La2SnTe5 (space group No. 55) / r²SCAN+rVV10 / DOS(EF) (with SOC) 0.29 per eV per atom